r2SCAN+rVV10 predicts that a surface Si atom (bonded to 3 Si, and to F of the adsorbate; 0.3 Å below the adsorbate-free surface's top heavy atom; one of 3 alike) beside reacted SF4 (split into FS (on Si) and 3 × F (on Si)) on Si(100)-p(2×2) (clean, buckled dimers) (coverage 0.85 per nm²) (remark: other products may be lower) has a Si-Si bond length (min) of 2.36 angstrom, a longest Si-Si bond distance of 2.42 angstrom and a Si(surface)-F(adsorbate) bond distance of 1.61 angstrom.